formula  case  theory  remark  E_seg relative to a substitutional site in bulk WSi2 (negative if bound) [eV]
Ni on the Si site at the (114)[1-10] symmetric tilt grain boundary in C11b WSi2  Si substitutional site, 2.6 Å off the boundary plane, 1 solute/0.82 nm²  r2SCAN meta-GGA  not checked against measurements  -0.76
Ni substituting for W at the tetragonal WSi2(110)/Ti-terminated TiN(111) coincidence interface  solute at the most open of the W sites, 0.71 nm² of interface per solute, matching 4:9 surface unit cells, rotated 0.2°, TiN at 1.2% and 0.4% strain  r2SCAN meta-GGA  not checked against measurements; an idealized interface, with no sites tried inside the TiN  -2.40